DFT results

According to r2SCAN+rVV10, Sn7Se50 (P1) (nonmagnetic calculation) has a V/N of 28 Å^3/atom.
According to r2SCAN meta-GGA, ZrMo2N4 (P-31m) has a V/N of 11 Å^3/atom.
At the r2SCANh level, CaCu2O3 (C2/c) shows a V/N of 11 Å^3/atom.
At the r2SCAN meta-GGA level, Zr3Pt2 (I4/mmm) shows a V/N of 19 Å^3/atom.
According to r2SCAN meta-GGA, sodium tetratungstate (P21) has a V/N of 14 Å^3/atom.
According to r2SCAN meta-GGA, Sc2WN4 (Cm) has a V/N of 14 Å^3/atom.
According to r2SCANh, ilmenite-type MnVO3 (P-1) has a V/N of 10 Å^3/atom.
At the r2SCAN meta-GGA level, TiFeCoSi (F-43m) shows a V/N of 12 Å^3/atom.